Computed values

With r2SCAN, we obtain for La$_{7}$Th$_{8}$Al$_{5}$ intermetallic (P4/m) a ΔE$_{f}$ of -0.14 eV/atom. Calculations on scandium molybdenum gallium boride (ScMo$_{2}$GaB$_{4}$) (Pmmm) with r2SCAN yield a mass per unit volume of 6.90 g/cm^3, a ΔE vs. competing phases of 149 meV/atom, an atomization energy per atom of 5.88 eV/atom and a density of states at the Fermi level of 0.50 per eV per atom. Calculations on barium zirconium titanium sulfide (Ba$_{2}$ZrTiS$_{6}$) (I4) with r²SCAN+rVV10 yield a mass per unit volume of 4.28 g/cm^3 and an atomization energy per atom of 5.43 eV/atom. With isotropic Eliashberg theory in PBEsol, we obtain for La$_{2}$AsI$_{2}$ (P$\bar{3}$m1) an isotropic Eliashberg T$_{c}$ of 0.0 K. With isotropic Eliashberg theory in PBEsol, we obtain for BaAg2 (Imma) an isotropic Eliashberg T$_{c}$ of 0.0 K. With HSE06, we obtain for lead cadmium fluoride (PbCdF$_{6}$) (R$\bar{3}$) a theoretical direct band gap of 4.28 eV. With r2SCAN, we obtain for Li$_{2}$WO$_{4}$ (lithium tungstate) (I$\bar{4}$) (remark: without LO-TO splitting) a highest phonon wavenumber at q = 0 (without LO–TO splitting) of 941 cm⁻¹. With r²SCAN+rVV10, we obtain for Hg$_{2}$S$_{2}$O$_{7}$ (C2/c) a net magnetic moment μ of 0.00 Bohr magnetons per atom. With r2SCAN, we obtain for ZnHfF6 (P42/m) (remark: without LO-TO splitting) a highest phonon wavenumber at q = 0 (without LO–TO splitting) of 623 cm⁻¹. With anisotropic Eliashberg theory in PBEsol, we obtain for Lu$_{2}$RuTl intermetallic (P4/mmm) an anisotropic Eliashberg T$_{c}$ of 0.0 K. Calculations on MgPd$_{3}$In intermetallic (I4mm) with PBEsol yield a mass per unit volume of 9.54 g/cm^3 and a density of states at the Fermi level of 0.40 per eV per atom. Experiment gives SnS2 (P-3m1) a size of the birefringence of 0.69 (CdI2 type, single crystal, at 690 nm) and a refractive index of 2.16 (along c). Calculations on 2H-tin disulfide with r²SCAN, of the electrons alone, at long wavelengths yield a birefringence δ of 0.462 and an index of refraction of 2.593.